Computed values

We ran DFT-r2SCAN on the (211) surface of PdSi64 (P-43m) (remark: may be polar) and found that its specific surface energy is 1.53 J/m2.

When a (010) slab of As1 I1 O5 (Cc, monoclinic) is calculated with DFT-r2SCAN, the specific surface energy is 0.48 J/m2.

When a (411) slab of Mo7 Tc1 (Im-3m, cubic) is calculated with DFT-r2SCAN, the specific surface energy is 3.28 J/m2.

We ran DFT-r2SCAN on the (011) surface of YSb5O14 (Pnma) and found that its specific surface energy is 0.50 J/m2.

When a (312) slab of Ga1 Zr2 (I4/mcm, tetragonal) is calculated with DFT-r2SCAN, the specific surface energy is 1.85 J/m2.

When a (111) slab of As1 In2 P1 (P-4m2, tetragonal) is calculated with r²SCAN+rVV10, the specific surface energy is 0.95 J/m2.

We ran DFT-r2SCAN on a (001) slab of Ga1 N2 Zr4 (Cmcm, orthorhombic) and found that its specific surface energy is 2.05 J/m2.

When a (011) slab of α-cadmium(II) sulfate (Pmn21, orthorhombic) is calculated with r²SCAN+rVV10, the specific surface energy is 0.50 J/m2.

We ran r²SCAN+rVV10 on a (010) slab of Ga4 Se7 Sr1 (Pc, monoclinic) and found that its specific surface energy is 0.49 J/m2.

When a (120) slab of Hg1 Te4 Zn3 (Pmn21, orthorhombic) is calculated with DFT-r2SCAN, the specific surface energy is 0.21 J/m2.

When a (111) slab of G-phase Hf6Co16Si7 is calculated with DFT-r2SCAN, the specific surface energy is 2.55 J/m2.

We ran DFT-r2SCAN on the (10-11) surface of PdBi (P63/mmc) and found that its specific surface energy is 0.77 J/m2.

When a (111) slab of O4 Sn1 Zr1 (P2/c, monoclinic) is calculated with r²SCAN+rVV10, the specific surface energy is 1.53 J/m2.

We ran DFT-r2SCAN on a (20-1) slab of Ag1 In1 Mn1 Te3 (Cm, monoclinic) and found that its specific surface energy is 0.32 J/m2.

We ran DFT-r2SCAN on a (10-10) slab of C2 Si1 Zr3 (P63/mmc, hexagonal) and found that its specific surface energy is 1.84 J/m2.

We ran DFT-r2SCAN on a (121) slab of bridgmanite (magnesium metasilicate) (Pnma, orthorhombic) and found that its specific surface energy is 1.38 J/m2.